Crystal & Space group & Case & Functional & Remark & Principal ²⁷Al hyperfine value (smallest in size) [MHz] & Principal ²⁷Al hyperfine value (middle in size) [MHz] & Principal ²⁷Al hyperfine value (largest in size) [MHz] \\
\hline
α-Al2O3 & R-3c & N on O's site next to N on O's site, charge +1, spin 1/2, about C1 symmetry, nucleus: Al with 5 O at 1.84 to 1.98 Å and 1 N at 2.00 Å, 2.83 Å from the atom with the most spin & HSE06 hybrid DFT & the isotropic part lacks core polarization & 57.7 & 58.4 & 77.9 \\
w-aluminum nitride & - & P_{Al}, charge +1, spin 1/2, about Cs symmetry, nucleus: Al with 4 N at 1.88 to 1.90 Å, 5.18 Å from the atom with the most spin, mean of 2 alike & HSE06 hybrid DFT & this charge is never the stable one; the isotropic part lacks core polarization & 12.0 & 12.0 & 13.7 \\